[DD-RSH-CAM] Na2BSO4F3 (P-1): calculated width of the largest electronic gap close to EF = 11.81 eV, calculated E_gap (HOMO-LUMO) = 11.81 eV
[HSE06 hybrid DFT] MoNb2Ta5C8 (C2/m), Bi replacing Ta (site 1 of 4), 1 in 10 (remark: doubtful: it includes the strain energy of another functional's geometry): ΔE_sub = 8.30 eV
[PET-MAD-S 1.6 (machine-learned potential)] LaRuZn (P-62m), (10-10) surface, 18.0 Å film: surface energy per unit area = 1.12 J/m2
[mTASK] Zn2CdMg3O6 (C222): calculated width of the largest electronic gap close to EF = 3.252 eV, calculated E_gap (HOMO-LUMO) = 3.252 eV
[r2SCAN meta-GGA] Ag2TeS2Se (Cc), Po replacing Te, 1 in 8: length of lattice vector a = 6.987 Å, unit-cell parameter b = 11.79 Å, cell parameter along the c axis = 7.994 Å, average distance from the dopant site to its 3 nearest neighbors = 2.542 Å, change in average atomic volume = 0.075 %
[DFT (PBEsol)] Y2FrF7 (Cmmm), neutral F vacancy (site 1 of 3), 30-atom cell: total spin moment per cell = 1 μB, largest atomic spin magnetic moment = 0.053 μB
[r2SCAN meta-GGA] In6AlAs4Sb3 (R3m), neutral In vacancy (site 1 of 6), 42-atom cell, from the pure elements: E_form = 2.45 eV
[DFT (PBEsol)] Sc4CoNi3 (P4/mmm): mean atomic volume = 15.1 Å³ per atom